Calculated properties

Compound  Case  Method  Remark  Isotropic ¹⁷O hyperfine coupling a [MHz]  Axial ¹⁷O hyperfine coupling b (A∥ = a + 2b) [MHz]  Quadrupole coupling eQVzz/h of ¹⁷O [MHz]  Net spin on the atom (in its Voronoi cell) [electrons]
low quartz (silica)  Cr_{Si}, charge -2, spin 2, about C2 symmetry, nucleus: O with 1 Si at 1.56 Å and 1 Cr at 1.98 Å, 1.98 Å from the atom with the most spin, mean of 2 alike  PBEsol on HSE06 geometries  -  3.38  1.06  -2.93  0.079
monoclinic hafnium oxide  V_{O}, charge -2, spin 1, on the O site with 4 Hf at a mean 2.20 Å, about C1 symmetry, nucleus: O with 4 Hf at 2.11 to 2.25 Å, 4.53 Å from the atom with the most spin  DD-PBE0 on HSE06 geometries  the ground state is unsure  -2.10  -1.66  0.45  0.044